Task: estimate the DFT-PBEsol result for the band of the antisymmetric Si-N stretch of NH bonded to two Si (one mode per cell) at the reacting site after the step Mo(CO)6 → Mo(CO)5* + CO on β-Si3N4(0001) with 6.0 NH2 and 6.0 NH per nm² (1.5 nm² cell) (remark: such values missed their lab check in r2SCAN+rVV10; the product may have lower forms; less sure, as it couples to atoms that were held).
Answer: wave number (harmonic) 917 1/cm

Task: estimate the r2SCAN+rVV10 on r2SCAN geometries result for a single interstitial Co atom in a-TeO2 (net charge 0, mean of per-cell minimum-energy sites) (remark: not checked against measurements; a learned potential made the glass).
Answer: E_sol vs. bulk Co -0.17 eV and solution energy with a gas-phase Co atom as reference -5.06 eV

Task: estimate the r2SCAN+rVV10 result for the reaction AlBr2* + F* → Al vacancy + AlFBr2(g) at a top Al atom (originally bonded to 6 F) on sixfold-coordinated site on the α-AlF3 (01-12) surface (cell area 1.92 nm²) (remark: not checked against measurements; a state may be metastable).
Answer: energy cost of releasing the etch product from the surface into the gas phase 4.92 eV

Q: What does r2SCAN on HSE06 geometries give for a defect pair of a substitutional magnesium impurity at the aluminum site and a substitutional carbon impurity at the aluminum site (MgAl–CAl) in α-Al2O3 (R-3c) (charge +2, spin 1, about C1 symmetry, nucleus: O with 2 Al at 1.85 to 1.90 Å and 1 Mg at 1.97 Å, with the most spin)?
A: The quadrupolar coupling constant χ of oxygen-17 is -12.2 MHz and the spin density integrated over the atom's Voronoi cell is 0.742 electrons.

Q: What does DFT-r2SCAN give for an N dangling bond (backed by three Ga) with S in place of the N near the interface of Si3N4 on the polar faces of GaN (1.0 Å into the GaN from interface 2, the N face, (000-1), of GaN against Si3N4) (remark: one site in one model; a metastable level in HSE06; the carrier is trapped on other atoms nearby; the same calculation in HSE06 missed its lab check)?
A: The thermodynamic charge transition level ε(+1/0) referenced to the GaN valence band maximum is 0.39 eV.

Q: What does DFT-HSE06 give for an O vacancy with 2 La in place of 2 Hf beside it near the interface of orthorhombic HfO2(100) on amorphous SiO2 (offset 0.3 Å from interface no. 1 toward the interior of the orthorhombic HfO2) (remark: one site in one model; involves a charge at which the stack's own anions bond to each other; this method missed its lab check)?
A: The CTL (+2/0) relative to the o-HfO2 VBM is 1.36 eV.

Task: estimate the ωB97X-D3(BJ) result for the product-complex minimum on the gas-phase potential energy surface for the protolysis Si(OCH3)4 + N2H4 → Si(NHNH2)(OCH3)3 + CH3OH (multiplicity: singlet).
Answer: d(H–O) for the bond formed by the reaction 0.97 angstrom and H-O Mayer bond order (bond formed by the reaction) 0.96

Task: estimate the HSE06 (partly with r2SCAN force constants) + T-matrix and Boltzmann transport result for interstitial Cu in diamond cubic Si (Fd-3m) (neutral, 1 unpaired electron, 1e20 defects/cm³) (remark: the same calculation in r2SCAN missed its lab check; leaves out scattering by the defect's spin or reorientation).
Answer: lattice thermal conductivity at 300 K with defect scattering from force-constant changes only (defect mass neglected) 130 W/m-K